{"formula": "(100) monoclinic SiSeS surface", "sg": "P21/c, no. 14", "xc": "r²SCAN+rVV10", "γ_surf [J/m²]": 0.11}
{"formula": "rhombohedral Zn16Y2Li", "sg": "R3m, no. 160", "xc": "r²SCAN+rVV10", "V/N [Å^3/atom]": 15.3}
{"formula": "(110) cubic SnNi2Li surface", "sg": "Fm-3m, no. 225", "xc": "RPA, on RPBE's structures", "adsorption energy of CO in the random phase approximation [eV]": -1.31}
{"formula": "(150) orthorhombic CoNdSi2 surface", "sg": "Cmcm, no. 63", "case": "spin-unpolarized", "xc": "r²SCAN", "γ_surf [J/m²]": 1.50}
{"formula": "La3Cu2", "sg": "R-3", "case": "(3-1-21) surface", "xc": "r²SCAN", "work function Φ [eV]": 3.02}
{"formula": "tetragonal VRbN2", "sg": "I-42d, no. 122", "xc": "HSE", "computed E_g (direct) [eV]": 1.46, "computed E_gap with SO coupling [eV]": 1.38}
{"formula": "orthorhombic PtY3Ge2", "sg": "Pnma, no. 62", "xc": "r²SCAN", "V/N [Å^3/atom]": 23.5}
{"formula": "triclinic NiCa3Sr", "sg": "P-1, no. 2", "xc": "r²SCAN+rVV10", "volumetric mass density [g cm⁻³]": 2.47, "decomposition energy (negative if stable) [meV per atom]": 43, "cohesive energy [eV per atom]": 2.70, "electronic DOS g(E_F) [per eV per atom]": 0.76}